Calculated properties

| crystal | symmetry | method | density of states within about 0.2 eV of the Fermi energy [states/eV per atom] |
|---|---|---|---|
| MgAl5 | P1 | r2SCAN | 0.371 |